According to r2SCAN+U, a random solid solution of GdTi$_{0.125}$Sc$_{0.875}$O$_3$ (space group Pnma, orthorhombic) has an average first-neighbour Ti–O interatomic distance of 2.06 Å and an average first-neighbour Sc–O interatomic distance of 2.10 Å.
At the r2SCAN meta-GGA level, the (011) surface of YScNi2Al (space group Imm2) (ending in Y over Ni) shows a work function φ of 2.85 eV.
At the HSE06 hybrid DFT level, a Sc vacancy (V$_{Sc}$) in trigonal GaScCu$_2$O$_4$ (space group P$\bar{3}$m1, trigonal) shows a (2−/3−) level relative to the valence band maximum of 0.99 eV and a (2−/3−) level's depth below the conduction band minimum of 1.53 eV.
At the r2SCAN+U level, the (110) surface of MnAlCrO4 (space group Imma) (ending in half a plane of Mn over 2 O) shows a γ$_{surf}$ of 1.57 J/m2.
At the r2SCAN meta-GGA level, the (011) surface of orthorhombic potassium metaarsenate (KAsO$_3$) (space group P2$_1$2$_1$2$_1$, orthorhombic) (terminated by KO over KO and O) shows a γ$_{surf}$ of 0.29 J/m2.
At the HSE06 hybrid DFT level, the (01$\bar{1}$) surface of triclinic Mn$_3$NbP$_4$O$_{16}$ (space group P1, triclinic) (terminated by a half layer of O over P and O, from the bulk band edges) shows an ionization potential (IP) of 8.25 eV.
At the r2SCAN with HSE06 band edges level, F on As's site in SrZnAsF (space group P4/nmm) (in the growth that favours it most) (remark: further charges may be stable) shows a formation energy with the Fermi level at midgap of 1.84 eV.
At the r2SCAN+rVV10 level, the (110) surface of monoclinic GaCsTe$_2$ (space group C2/c, monoclinic) (terminated by 2 Te over Ga, from the bulk band edges) shows an electron affinity of 2.86 eV.
According to r2SCAN with HSE06 band edges, a vanadium dopant on a Mg site in orthorhombic MgSrSi (space group Pnma, orthorhombic) has a (+/0) level relative to the valence band maximum of 0.08 eV and a (+/0) level's depth below the conduction band minimum of 0.28 eV.
At the r2SCAN meta-GGA level, a dilute O dopant on a B site (O$_{B}$) in orthorhombic Nb$_3$B$_4$ (space group Immm, orthorhombic) (remark: with a chemical potential of -0.75 eV for the replaced atom) shows a heat of solution ΔH$_{sol}$ from the pure element of -1.21 eV.
According to HSE06 hybrid DFT, the (1$\bar{1}$0) surface of triclinic InAsO$_4$·H$_2$O (space group P$\bar{1}$, triclinic) (terminated by H (out of H2O) over OH (out of H2O) and O, from the bulk band edges) has an electron affinity of 4.40 eV.
At the r2SCAN meta-GGA level, the (101) surface of tetragonal NbSiAs (space group P4/nmm, tetragonal) (terminated by As over Si) shows a mean in-plane tensile surface stress of 1.9 N/m.
According to r2SCAN+rVV10 with HSE06 band edges, a Ni dopant on a Cu site (Ni$_{Cu}$) in chalcopyrite copper gallium telluride (space group I$\bar{4}$2d, tetragonal) (at the chemical potential limit most favorable to the defect) has a formation energy with the Fermi level at midgap of 0.55 eV.
At the r2SCAN meta-GGA level, Sc6FeTe2 (space group P-62m) shows a magnetic moment per atom of 0.24 μB/atom.
According to r2SCAN with HSE06 band edges, the H interstitial (H$_{i}$) in trigonal In$_2$Sc$_4$O$_9$ (space group P$\bar{3}$c1, trigonal) (at the chemical potential limit most favorable to the defect) has a formation energy at the VBM for charge state +1 of -1.86 eV and a formation energy at the VBM for charge state -1 of 6.11 eV.
At the DD-RSH-CAM level, the H interstitial (H$_{i}$) in monoclinic CdMg$_5$O$_6$ (space group C2/m, monoclinic) shows a (+/−) level relative to the valence band maximum of 5.20 eV and a (+/−) level's depth below the conduction band minimum of 1.04 eV.